We ran r2SCAN meta-GGA on Ba<sub>3</sub>Mg<sub>2</sub>As<sub>4</sub> (barium magnesium arsenide) (C2/m, monoclinic) (P = 4.5 GPa) (remark: without LO-TO splitting) and found that its highest optical phonon frequency at Γ is 293 cm⁻¹.
We ran DFT (PBEsol) on KCaP (P4/nmm) and found that its single-crystal elastic constant C33 is 94.30 GPa, its single-crystal elastic constant C44 is 20.05 GPa, its Poisson's ratio ν<sub>H</sub> in the Hill approximation is 0.233, its speed of sound (longitudinal, polycrystalline) is 5.218 km/s, its aggregate shear-wave velocity V<sub>S</sub> is 3.078 km/s and its elastic-constant Debye temperature T<sub>D</sub> is 341.5 K.